Simulation summary

- HfNbV2O8 in Cm, #8, scandium incorporated on the vanadium sublattice (Sc_V) (6-fold site), on 1 of 6 sublattice sites: r2SCAN density of states within about 0.4 eV of the Fermi level 0.059 states/eV per atom, spin polarisation near the Fermi level 98.66 %, net spin moment of the cell 7 μB, largest spin moment on one atom 1.278 μB
- Mn2B (dimanganese boride) in I4/mcm, #140, oxygen incorporated on the boron sublattice (OB), 12.5% O-doped: PBEsol density of states within about 0.4 eV of the Fermi level 0.998 states/eV per atom